First-principles data

molybdenum (Im-3m, No. 229), Zr_Mo at the 1/2⟨111⟩ edge dislocation, b = 1/2⟨111⟩, line direction ⟨112⟩, slip plane (110), defect spacing of 7.7 Å along the line by RPBE on PBEsol geometries (remark: the same calculation in r2SCAN missed its lab check in other metals) => binding energy to the dislocation (positive = attractive) 0.92 eV
GeF2(OH)4²⁻ (aq), oct., spin mult. 1 by B3LYP-D4/C-PCM with no outer waters => minimum germanium-to-fluorine bond distance 1.880 Å, longest bonded Ge–F distance 1.893 Å, length of the shortest Ge–OH bond 1.890 Å, longest Ge–O(hydroxo) distance 1.905 Å
the aqueous cleavage of the Ge-Te bond of GeH2(OH)-TeGeH3 (a cluster model of GeTe) by HBr, 3 further explicit waters, etchant at 1 mol/L, its parts already together, direct path with no adduct by LC-ωPBE-D3(BJ)/SMD//B3LYP-D4 (remark: this method missed its lab check; the change with temperature is unreliable; the vibrations don't confirm a saddle) => log10 of the reaction rate per bond in 1/s from the Eyring equation at 80 °C with the preassociated etchant complex at 1 M 2.2
freestanding ZrO2 membrane with (110) faces and 2 cation layers, derived from the tetragonal P42/nmc polymorph, reference cell for hkl: 3.6 × 3.6 × 5.2 Å, adsorbate loading per face: 2 H2O per 26 Å² by LDA on r2SCAN+rVV10 geometries (remark: not checked against measurements) => energy with respect to the bulk monoclinic (P21/c) phase and isolated H2O at 0 K -450.8 meV per cation, relative energy of the parent bulk polymorph, referenced to bulk monoclinic P21/c 54.7 meV per cation
α-cristobalite SiO2(101) slab bearing 4.9 single silanols (≡Si-OH) per square nanometer of surface, band of the rock of CH3 bonded to O (4 modes per cell) at the reacting site after the step O-H* + SiPh(OMe)3 → O-SiPh(OMe)2* + MeOH, supercell cross-section 1.6 nm² by DFT-PBEsol (remark: such values missed their lab check in r2SCAN+rVV10; the product may have lower forms) => intensity-weighted average harmonic wavenumber 1157 cm⁻¹
P21/c Hf0.5Zr0.5O2 with 6.25% of the cations replaced by Ga, charge-balanced by O vacancies at 1.56% site concentration, epitaxially strained to the (001) plane of the polar phase at +3% biaxial strain, in its own lowest-energy orientation, single Hf15Zr15Ga2O63 SQS by DFT-r2SCAN (remark: not checked against measurements) => calculated band gap (counting any defect levels) 4.33 eV
dissociation of adsorbed SiCl3CH3 into adsorbed SiCl2CH3 and Cl on the Co/Si-terminated CoSi(100) surface by r2SCAN+rVV10//rev-vdW-DF2 (remark: the same calculation in rev-vdW-DF2 missed its lab check; DFT didn't follow the whole path; the slab's lower magnetic state isn't used) => apparent activation barrier, referenced to the gas-phase reactant -0.46 eV
beta-silicon carbide, Pd substitutional on C, growth conditions chosen to minimise the dopant's formation energy, chemical potentials of -1.02 eV (Pd) and -0.59 eV (C) referenced to the elements by r2SCAN with HSE06 band edges (remark: not converged with the cell's size; not checked against measurements) => charge-state +2 formation energy (E_F at the VB maximum) 1.74 eV, charge-state +1 formation energy (E_F at the VB maximum) 3.49 eV, charge-state 0 formation energy (E_F at the VB maximum) 5.60 eV, defect formation energy at mid-gap 3.97 eV
non-crystalline In-Zn oxide of metal composition In:Zn = 1:3, O atom (bonded to 4 Zn; 3.96 Å from the defect) at an O vacancy (charge 0; the missing O was bonded to 1 In and 3 Zn; nearest metals Zn at 1.6 Å, Zn at 1.8 Å, In at 1.9 Å, Zn at 3.1 Å and Zn at 3.2 Å) by DFT-r2SCAN (remark: such values missed their lab check; a learned potential made the glass; it may ionize in a larger cell) => ¹⁷O C_Q 2.09 MHz, quadrupole asymmetry parameter η 0.49
CH3NHC on the (111) surface of copper by RPBE//rev-vdW-DF2 (remark: the same calculation in rev-vdW-DF2 missed its lab check) => formation energy E_f with respect to gaseous CH4, NH3 and H2 3.93 eV
Ga-O bond cleavage by HCl in aqueous solution in Ga(OH)2(H2O)-OSn(OH)3 (a cluster model for In, Ga, Zn or Sn oxides such as IGZO or ITO), with 3 extra waters treated explicitly, 1 mol L⁻¹ preassembled etchant, metal first coordinates the incoming group by LC-ωPBE-D3(BJ)/SMD//B3LYP-D4 (remark: this method missed its lab check; the change with temperature is unreliable; the vibrations don't confirm a saddle; the metal has fewer neighbors than in many solids, so may react far more easily than its film; the metal may hold too few waters; ωB97M-V's barriers on metals are below measured ones; forms with a further bridge, which can be much lower, were left out) => log10 of the reaction rate per bond in 1/s from the Eyring equation at 80 °C with the preassociated etchant complex at 1 M 9.9
reaction Rh(acac)(cod)* → Rh(cyclo[CH2CH2CHCHCH2CHCHCH])(acac)* + H* on Rh(111) precovered with 2.5 CH3 per nm², 1.57 nm² cell, acac: acetylacetonate, cod: 1,5-cyclooctadiene by r2SCAN+rVV10//rev-vdW-DF2 (remark: the same calculation in rev-vdW-DF2 missed its lab check on clean surfaces' barriers; the search may have missed a lower arrangement of the layer; the slab's lower magnetic state isn't used) => coverage-induced shift of the transition-state energy from its clean-surface value, both relative to the gas phase 0.55 eV
the gas-phase abstraction SiH2Cl2 + SiH3 → SiH2Cl + SiH3Cl by transition-state theory with Eckart tunneling on CCSD(T)//ωB97X-D3(BJ) (remark: this method's rates of abstraction were about tenfold off measurements) => log10 k_HPL at 100 °C (k in cm³/molecule/s) -25.4, log10 k_HPL at 200 °C (k in cm³/molecule/s) -22.8, log10 k_HPL at 300 °C (k in cm³/molecule/s) -21.0, log10 k_HPL at 400 °C (k in cm³/molecule/s) -19.8
niobium monosulfide (P-6m2, No. 187) by DFT-HSE06 (remark: not checked against measurements) => Fermi surface area (both spin channels included) 37.7 Å⁻², ⟨v_F⟩ 7.11 ×10⁵ m/s, density of states at the Fermi level 0.560 states/(eV atom)
gaseous InCl3(NH3), name: amminetrichloroindium by ωB97M-V without VV10//ωB97X-D3(BJ) => permanent dipole moment 5.81 D
Al2CaGe2 (P-3m1, No. 164), r²SCAN geometry by HSE06 + Boltzmann transport with a constant relaxation time (remark: the same calculation in r2SCAN missed its lab check on Hall coefficients for a constant mean free path; its Fermi surface is small, so slight doping could change this greatly; the mean Hall coefficient's sign depends on the scattering that is assumed; so anisotropic that a polycrystal's value can lie far from the mean) => normal Hall coefficient at 295 K (low field along a, negative for n-type conduction) 178 ×10⁻¹⁰ m³/C, ordinary weak-field Hall coefficient at 295 K with the field along the c axis (negative for electron-like carriers) 200 ×10⁻¹⁰ m³/C, ordinary R_H at 295 K (low-field limit, directional average, negative if electron-like) 186 ×10⁻¹⁰ m³/C
the third intermediate in the aqueous oxidation of the Ge-Si bond of Ge(OH)2F-SiH3 (a cluster model of SiGe) by H2O2, 3 further explicit waters, etchant at 1 mol/L, multistep oxidation; at this point: with the bond broken and nothing in its place by ωB97M-V/SMD//B3LYP-D4 => IAO charge on the central Ge atom 0.94 e, IAO atomic charge on the departing Si atom 1.04 e
the reaction TiCpCl3* → TiCl3* + (Cp)* on Si-terminated TiSi(210) (axes b < c < a) by RPBE//rev-vdW-DF2 (remark: DFT didn't follow the whole path) => barrier height from the adsorbed reactant to the transition state 0.88 eV, apparent activation barrier, referenced to the gas-phase reactant 0.60 eV
clean ruthenium (0001) surface, reaction Ru(dmbd)(CO)3 → Ru(dmbd)(CO)2* + CO* (Ru(dmbd)(CO)3 = tricarbonyl(2,3-dimethylbutadiene)ruthenium) at a full inhibitor layer of ethanol (bound by EtOH → C2H5O* + ½ H2; 5.7 per nm²), simulation cell cross-section 1.57 nm² by optB88-vdW//r2SCAN+rVV10 (remark: not checked against measurements; the inhibitors move aside, over an unknown barrier) => adsorbed-product state energy with respect to the isolated reactants -0.66 eV
Ir(111) slab with a p(2×2) array of O adatoms in threefold fcc positions (¼ monolayer), Al atom (in AlCl2; bonded to 2 Cl, and to O and Ir of the surface) of reacted AlMeCl2 (split into AlCl2 (on Ir and O) and CH3 (on O)), surface concentration Γ = 0.98 nm⁻² by RPBE ΔSCF on r2SCAN+rVV10 geometries (remark: its lab check passed, but had no case like this; its calibration, in a metal, may not carry over; other products may be lower) => Al 2p3/2 core-level binding energy (CLBE, Fermi-level reference, aligned to one measured peak) 73.29 eV
h-BN (P63/mmc), C on B's site by DFT-HSE06 (remark: the host's gap may be too narrow; this method missed its lab check) => (+1/0) thermodynamic transition level above the valence band edge 3.51 eV, (+1/0) thermodynamic transition level below the conduction band edge 2.01 eV, (0/−1) thermodynamic transition level above the valence band edge 5.39 eV, (0/−1) thermodynamic transition level below the conduction band edge 0.12 eV
clean TiN(100) surface, reaction [C2H2N3]* + MoO2Cl2 → Cl* + [C2H2N3]MoO2Cl* at a full inhibitor layer of 1,2,4-triazole (bound by triazole → C2H2N3* + ½ H2; 5.6 per nm²), less one molecule per cell,, surface cell area 1.78 nm², p = 10 Pa by transition-state theory on rev-vdW-DF2//r2SCAN+rVV10 (remark: not checked against measurements; with estimated vibrations) => Arrhenius activation energy of the reaction from the adsorbed state at 400 °C 1.18 eV, log10 of the surface reaction rate constant relative to the adsorbed state, k in s⁻¹, T = 400 °C 4.4, log10 of the gross forward rate per site in s⁻¹ at 400 °C, not corrected for the reverse reaction -1.1
amorphous HfO2, reaction Hf-O + H2O → Hf-OH + H-O of one molecule with one Hf-O bond, at one 2.21 Å bond picked as typical, with the attacked Hf bonded to 6 O, and the leaving O to 4 Hf at angles of 92°, 97° and 121° to the bond by rev-vdW-DF2 on r2SCAN+rVV10 geometries (remark: the same calculation in r2SCAN+rVV10 missed its lab check on reaction energies; a learned potential made the glass; other bonds change too; the search is unsure in glasses with a metal) => net reaction energy E_rxn (reference: molecule in vacuum and empty glass matrix, negative values favorable) 1.22 eV
a-In–Ga–Zn–O with cation ratio In:Ga:Zn = 2:2:1, Zn atom (neighbours O at 1.99, 2.02, 2.03 and 2.07 Å; H at 2.06 Å; nearest metal Zn at 2.92 Å; 2.06 Å from the defect) at interstitial H (charge 0; as H on metal; nearest metals Zn at 2.0 Å, Zn at 2.1 Å, Ga at 2.8 Å, Zn at 2.9 Å and Ga at 3.0 Å) by DFT-r2SCAN (remark: a learned potential made the glass; the isotropic part lacks core polarization; this form is never the stable one in HSE06) => isotropic ⁶⁷Zn hyperfine coupling constant -20.4 MHz, principal ⁶⁷Zn HFCC (smallest in magnitude) -12.4 MHz, ⁶⁷Zn hyperfine coupling A_yy (intermediate-magnitude principal value) -22.3 MHz, largest-magnitude principal value of the ⁶⁷Zn hyperfine tensor -26.5 MHz